DFT results

La3ScS6 (space group Pnnm) was studied in DFT (r2SCAN), where its ε_inf equals 7.09, its lattice contribution to the permittivity ε_latt equals 13.6, its refractive index equals 2.66, its birefringence magnitude equals 0.035, its optical reflectivity at photon energies below E_g equals 0.206 and its electronic contribution to the polarizability equals 37.9 Å³ per formula unit.
Within hybrid DFT (HSE06), HfO2 (space group P42/nmc) is found to have an ε_inf of 4.45, a refractive index of 2.11, a birefringence magnitude of 0.094, an optical reflectivity at photon energies below E_g of 0.127 and an electronic contribution to the polarizability of 4.25 Å³ per formula unit. Experiment gives HfO2 (phase not stated) an electronic permittivity of 4 (from refractive index squared) and a refractive index of 1.95 (infrared).
Li3RuO4 (space group P2/c) was studied in hybrid DFT (HSE06), where its ε_inf equals 4.75, its refractive index equals 2.18, its birefringence magnitude equals 0.365, its optical reflectivity at photon energies below E_g equals 0.138 and its electronic contribution to the polarizability equals 9.41 Å³ per formula unit.
Ni2In-type SrF2 was studied in DFT (r2SCAN) (remark: has imaginary modes), where its ε_inf equals 2.41, its refractive index equals 1.55, its birefringence magnitude equals 0.046, its optical reflectivity at photon energies below E_g equals 0.047, its electronic contribution to the polarizability equals 3.20 Å³ per formula unit and its largest ω_LO among the polar modes equals 455 cm⁻¹. As measured, SrF2 (Fm-3m) has a refractive index of 1.4367 (at 656.2 nm, 288 K). As measured, SrF2 (fluorite, Fm-3m) has an electronic permittivity of 2.07 (80 K) and a zone-centre LO phonon of 366 cm⁻¹.
Ca(HF2)2 (space group Fddd) was studied in DFT (r2SCAN), where its ε_inf equals 2.00, its lattice contribution to the permittivity ε_latt equals 8.04, its refractive index equals 1.42, its birefringence magnitude equals 0.069, its optical reflectivity at photon energies below E_g equals 0.030 and its electronic contribution to the polarizability equals 4.41 Å³ per formula unit.
Within r²SCAN and PBEsol+U, Bi4MnS7 (space group C2/m) is found to have an ε_inf of 13.0, a lattice contribution to the permittivity ε_latt of 90.4, a refractive index of 3.61, a birefringence magnitude of 0.645, an optical reflectivity at photon energies below E_g of 0.321 and an electronic contribution to the polarizability of 57.0 Å³ per formula unit.
Within hybrid DFT (HSE06), Gd2MoO6 (space group I41/acd) is found to have an ε_inf of 4.12, a refractive index of 2.03, a birefringence magnitude of 0.002, an optical reflectivity at photon energies below E_g of 0.116 and an electronic contribution to the polarizability of 14.6 Å³ per formula unit.
Within hybrid DFT (HSE06), MgZn7O8 (space group P3m1) is found to have an ε_inf of 3.61, a refractive index of 1.90, a birefringence magnitude of 0.008, an optical reflectivity at photon energies below E_g of 0.096 and an electronic contribution to the polarizability of 21.0 Å³ per formula unit.